## TaMo2SnS8 (P-6m2)
DFT (PBE) results
remark: doubtful: it includes the strain energy of another functional's geometry
formation enthalpy: -0.66 eV/atom

## cubic NiVSi (F4̄3m, no. 216)
PET-OMat-S (machine-learned potential) results
mean atomic volume: 13.6 A^3/atom